Calculated properties

Calculations on intermetallic VNiPt3 (No. 15) with r²SCAN yield an average Bader charge of V of 1.39 e, an average Bader charge of Ni of 0.25 e and an average Bader charge of Pt of -0.55 e. Calculations on Tl2LaYSe4 (thallium lanthanum yttrium selenide) (No. 10) with r2SCAN+rVV10 yield an average Bader charge of Tl of 0.57 e, an average Bader charge of La of 1.82 e, an average Bader charge of Y of 1.96 e and an average Bader charge of Se of -1.23 e.